Calculated properties

A scandium-for-gallium substitution complexed with interstitial nitrogen in GaN (gallium(III) nitride) (charge +2, spin 1/2, about Cs symmetry, nucleus: Ga with 3 N at 1.87 Å, 2.56 Å from the atom with the most spin) was studied in r2SCAN on HSE06 geometries (remark: the isotropic part lacks core polarization; in a test radical the isotropic part was over 25% off the all-electron value), where its ⁶⁹Ga isotropic hyperfine coupling equals 7.96 MHz and its axial hyperfine coupling constant b of ⁶⁹Ga (with A∥ = a + 2b) equals 0.32 MHz. Ca on Ga's site next to a vacancy of Ga in β-Ga2O3 in C2/m (charge -1, spin 1/2, on the Ga site with 4 O at a mean 1.84 Å and the Ga site with 6 O at a mean 2.00 Å, about C1 symmetry, nucleus: Ga with 5 O at 1.87 to 2.05 Å, 3.85 Å from the atom with the most spin) was studied in HSE (remark: the isotropic part lacks core polarization), where its ⁶⁹Ga isotropic hyperfine coupling equals -7.05 MHz and its axial hyperfine coupling constant b of ⁶⁹Ga (with A∥ = a + 2b) equals 0.65 MHz.